First-principles data

interstitial H near the interface of amorphous La2O3 on amorphous SiO2 (2.4 Å into the amorphous SiO2 from interface 1, bonded to 1 O at charge +1, bonded to 1 Si at charge -1) was studied in r²SCAN (remark: one site in one model; a metastable level in HSE06; the same calculation in HSE06 missed its lab check), where its thermodynamic charge-state transition energy (+1/0) measured from the valence band top of amorphous La2O3 equals 2.88 eV.